Computed values

crystal & symmetry & case & functional & remark & result & expt. \\
\hline
trigonal Tm₂O₂S (thulium oxysulfide) & P-3m1 & - & r2SCAN & - & magnetization M 0.80 μB/atom & - \\
cubic RaSrCaFeS₆ & F-43m & - & HSE06 & doubtful: it includes the strain energy of another functional's geometry & heat of formation -1.11 eV per atom & - \\
KInBr3 & R-3 & - & HSE06 & - & computed direct band gap 2.545 eV & - \\
Cs2LiRhF6 & Fm-3m & - & LDA & - & computed band gap E_g 1.78 eV & - \\
tetragonal MgIr₂Sn₂ & P4/nmm & - & OFR2 & doubtful & density of states N(E) averaged over approximately E_F ± 0.2 eV 0.294 states/eV per atom & - \\
hexagonal LaHgPb & P6₃mc & - & HSE06 & - & volume 29.0 Å³ per atom & - \\
tetragonal NbPd₅Si & P4/mmm & - & PBEsol & - & volume 15.0 Å³ per atom & - \\
HfFe2Pd9 & P4/mmm & +2% biaxial strain in the (110) plane, other dimensions held & r2SCAN & - & magnetization M 0.75 μB/atom & - \\
BaSr3O8 & Pmm2 & +3.38% shear strain between [001] and [100] & r2SCAN & - & 50th-percentile optical transition energy 9.926 eV; energy relative to the unstrained structure 2.370 meV atom⁻¹; shearing stress 1.216 GPa & - \\
ZrRu2Si3 & I4/mmm & - & MACE-MPA-0 (machine-learned potential) & without LO-TO splitting & top zone-centre optical mode 449 cm-1 & - \\
tetragonal FeCu₂Al₄ & I4/mmm & - & EAM (force field) & - & volume 15.4 Å³ per atom & - \\
tetragonal AgAu₂PSe₄ & I-42m & - & PBEsol & - & heat of formation 0.05 eV per atom & - \\
monoclinic ordered Pd₄Te₀.₅Se₀.₅ & C2 & - & PBEsol+DMFT & - & largest persistent d-electron local moment in the paramagnet 0.039 Bohr magnetons; max. instantaneous d moment 0.708 Bohr magnetons; quasi-particle mass in units of the bare band mass 1.081 & - \\
orthorhombic Ti₅C₄N & Immm & +2.25% equibiaxial strain in (010) & OFR2 & - & density of states N(E) averaged over approximately E_F ± 0.2 eV 0.204 states/eV per atom & - \\
V2ReS6 & Cm & -1.5% uniaxial strain along [010] & rVV10 & - & density of states N(E) averaged over approximately E_F ± 0.2 eV 0.467 states/eV per atom; energy relative to the unstrained structure 2.321 meV atom⁻¹; σ (uniaxial, tension positive) -2.795 GPa & - \\
RuFeP4 & P2/m & +2% biaxial strain in the (001) plane & rMS-RPBEl & - & volume 14.0 Å³ per atom & - \\
trigonal MoReS₃Se & P3m1 & - & rev-vdW-DF2 & - & spin polarisation in the vicinity of the Fermi level 9.88 %; largest atomic spin magnetic moment 0.351 Bohr magnetons & - \\
orthorhombic TiHf₂VO₈ & C222 & -2% equibiaxial strain in (100) & HSE06 & - & magnetization M 0.08 μB/atom & - \\
SnIn2GeP4 & Fmm2 & - & LAK & doubtful: it includes the strain energy of another functional's geometry & heat of formation -0.11 eV per atom & - \\
orthorhombic In₇N₃P₃As & Imm2 & - & PET-OMAD-S (machine-learned potential) & without LO-TO splitting & top zone-centre optical mode 477 cm-1 & - \\
tetragonal Pd₁₀InHgSe₂ & I4/mmm & +1% equibiaxial strain in (001) & OFR2 & - & density of states N(E) averaged over approximately E_F ± 0.4 eV 0.380 states/eV per atom & - \\
V3Mo2 & R-3m & - & vdW-DF-cx & doubtful: it includes the strain energy of another functional's geometry & heat of formation -0.12 eV per atom & - \\
CdS & P63mc & - & LDA & - & directionally averaged hole effective mass (harmonic mean) 0.295 mₑ & CdS (phase not stated): hole mass = 0.8 m_e (weighted average) \\
Ca3CuN2O & P4/mmm & +3% uniaxial strain along [001], other dimensions held & SevenNet-l3i5 (machine-learned potential) & - & energy relative to the unstrained structure 6.415 meV atom⁻¹; σ (uniaxial, tension positive) 4.207 GPa & - \\
In2Al2NAs3 & Pmm2 & -1% uniaxial strain along [001] & MACE-MPA-0 (machine-learned potential) & - & energy relative to the unstrained structure 0.292 meV atom⁻¹; σ (uniaxial, tension positive) -0.422 GPa & - \\
cubic NbMnRuGa & F-43m & -3% equibiaxial strain in (001) & PBEsol+DMFT & - & largest persistent d-electron local moment in the paramagnet 1.115 Bohr magnetons; max. instantaneous d moment 2.189 Bohr magnetons; quasi-particle mass in units of the bare band mass 1.878 & - \\
monoclinic Pb₂Ta₂O₇ (lead pyrotantalate) & C2/m & - & M05-2X & - & computed band gap E_g 6.99 eV & - \\
orthorhombic SrMgZnSb₂ & Cmc2₁ & - & PBEsol & - & volume 26.5 Å³ per atom & - \\
CsAgF3 & I4/mcm & - & PBEsol & - & heat of formation -1.89 eV per atom & - \\
orthorhombic Lu₂SSe₂ & Immm & ε_[001] = +2%, uniaxial & mTASK & - & electron effective mass m* 0.44 mₑ & - \\
AlMo & R-3m & - & HSE06 & - & volume 15.3 Å³ per atom & - \\
cubic NaBaSrO₆At & F-43m & - & PBEsol+D3(BJ) & - & computed direct band gap 0.888 eV & - \\